compound & symmetry & functional & remark & energy of mixing from KPH and KAsH in the P1 structure [meV/atom] \\
\hline
K2AsPH2 & P1 & RPA@r2SCAN & doubtful: it includes the strain energy of another functional's geometry & 4.085 \\